Formula & Space group & Functional & Result \\
\hline
NbVMn4 & F-43m, cubic & r²SCAN & unscreened Drude plasma frequency ħω_p 1.73 eV; lowest plasmon excitation energy 9.81 eV; percentage of solar radiation absorbed by an opaque slab 38 %; visible light transmittance of a 10 nm film 15 %; mean ε2 over 800–2500 nm (interband only, no Drude term) 59 \\
Eu3BiHf4O14 & R-3m, rhombohedral & r²SCAN & mean Bader atomic volume of europium 15.3 Å³; mean Bader atomic volume of bismuth 17.2 Å³; mean Bader atomic volume of hafnium 9.9 Å³; mean Bader atomic volume of oxygen 13.9 Å³ \\